First-principles data

1. amorphous SiO2 with 4.1×10¹⁴ F atoms/cm², ligand transfer F* + NbCl5 → Cl* + NbFCl4, which hands Cl to a top Si atom (originally bonded to 3 O and 1 F), simulation cell with a 1.45 nm² cross-section parallel to the surface: HSE06-D3(BJ)//r2SCAN+rVV10 (remark: r2SCAN+rVV10 missed its lab check on barriers; one patch of a glass that a learned potential made; the surface is metastable, as it has a lower form) reaction barrier with respect to the adsorbed reactant 1.35 eV, transition-state energy vs. reactants at infinite separation 0.58 eV, activation energy of the reverse reaction, measured from the adsorbed products 0.76 eV, overall energy barrier, desorption included (largest energy rise from any state to any later state) 1.35 eV
2. H/Ge(110) at a coverage of one H on every top-layer Ge atom, etch step (*Ge)(*GeH)2GeH + I(g) → (*Ge)(*GeH)2Ge• + HI(g) (I• taking H), computational cell spanning 1.36 nm² in the surface plane: r2SCAN+rVV10 (remark: this method missed its lab check on barriers; a barrierless path may exist; a lower path may exist; no saddle was found; semilocal DFT tends to lower or remove radicals' barriers) reaction barrier measured from the adsorbed initial state 0.43 eV
3. otherwise H-terminated Si(001)-(2×1), reaction Ge2H5* + H* → GeH2* + GeH4(g) (elimination from an adsorbed fragment; the group's GeH3 leaves with the other site's H, and its Ge atom bonds to that site) at the two atoms of one dimer (Si-Ge2H5 and Si-H), calculated in a cell of 2.36 square nanometers: HSE06-D3(BJ)//r2SCAN+rVV10 with a CCSD(T) cluster correction (remark: not checked against measurements; a higher saddle may lie on the way; the saddle covers only part of the step) ΔE‡, largest minimum-to-saddle rise 2.85 eV